DFT results

a-Si₃N₄ with an areal density of 4.3 per nm² for NH₂ and 4.3 per nm² for NH, reaction N-H* + WOCl4 → N-WOCl3* + HCl, 1.16 nm² cell, gas at 10 Pa by transition-state theory on rev-vdW-DF2//r2SCAN+rVV10 (remark: this method missed its lab check on sticking probabilities; includes a surface proton's move; its edge-sharing tetrahedra may be unusually reactive; one patch of a glass that a learned potential made; the saddle may be that of another motion; the slab has a lower form) → Arrhenius E_a of the reaction from the adsorbed state at 250 °C 1.25 eV, log10 of the rate constant from the adsorbed state in s⁻¹ at 250 °C 3.7
bare W(110), reaction Ru(tmm)(CO)3 → C7H5O3Ru* + H* (by C-H scission; Ru(tmm)(CO)3 = tricarbonyl(trimethylenemethane)ruthenium) at a full inhibitor layer of acetylacetone (enol) (bound by Hacac → C5H7O2* + ½ H2; 2.7 per nm²), less one molecule per cell,, 1.48 nm² cell, gas at 10 Pa by transition-state theory on rev-vdW-DF2//r2SCAN+rVV10 (remark: not checked against measurements; with estimated vibrations) → Arrhenius E_a of the reaction from the adsorbed state at 250 °C 0.35 eV, log10 of the rate constant from the adsorbed state in s⁻¹ at 250 °C 9.7, log k_b (base 10, backward reaction, s⁻¹) at 250 °C 8.0, log10 of the reactive sticking probability at 250 °C 0.0